Computed values

| compound | space group | functional | result |
|---|---|---|---|
| Ag₂Ca₃Pb₃Zn | P6̄m2, no. 187 | DFT-PBEsol | minimum plasma frequency over all directions 3.77 eV; plasma frequency maximized over polarization directions 4.99 eV; root mean square Fermi velocity 6.31 10⁵ m/s; electron mean free path–resistivity product λρ_0 18.8 10⁻¹⁶ Ω m²; ρλ along the best axis 14.0 10⁻¹⁶ Ω m²; resistivity times electron mean free path along the axis where the product is largest 22.7 10⁻¹⁶ Ω m² |
| LaSi₄Tc₄Y | P4/mmm, no. 123 | DFT-r2SCAN | volume 17.8 A^3/atom |
| CaPt | Pm3̄m, no. 221 | DFT-r2SCAN | volume 20.8 A^3/atom |
| GeMnNi₂O₆ | R3, no. 146 | PET-OMat, Reuss's bound at 300 K (on a structure that the potential relaxed and DFT didn't) | Reuss bulk modulus at 300 K from a machine-learning interatomic potential 164 GPa |
| BaTaN2 | P4/nmm | r2SCAN+rVV10 | transport spin polarization (negative if minority spins dominate) 0.0 %; root mean square Fermi velocity 3.78 10⁵ m/s; minimum plasma frequency over all directions 2.98 eV; electron mean free path–resistivity product λρ_0 17.1 10⁻¹⁶ Ω m²; ρλ along the best axis 16.0 10⁻¹⁶ Ω m²; resistivity times electron mean free path along the axis where the product is largest 19.9 10⁻¹⁶ Ω m² |
| AgAsLi₂ | F4̄3m, no. 216 | DFT-HSE06 | net magnetic moment μ 0.00 μB per atom |
| LuNiSi3 | Cmmm | DFT-r2SCAN | Fermi velocity vF 7.34 10⁵ m/s |
| Ac₄BiO₄Sb₃ | Cm, no. 8 | r2SCAN+rVV10 | net magnetic moment μ 0.00 μB per atom |